According to HSE06, B occupying a lattice site of Si with additional H near the interface between a film of SiO2 and its Si(001) substrate (7.8 Å into the Si from interface 1) (remark: one site in one model; one charge is only metastable; this method missed its lab check) has a thermodynamic transition level ε(0/-1) relative to the Si valence band maximum of 1.34 eV. According to HISS, V_N near the Si3N4/Si(111) interface (1.2 Å into the amorphous Si3N4 from interface 1, at a site bonded to 3 Si) (remark: one site in one model; one charge is only metastable; the defect moves or rebonds away from this site; the same calculation in HSE06 missed its lab check) has a thermodynamic transition level ε(+1/0) relative to the Si valence band maximum of 2.00 eV.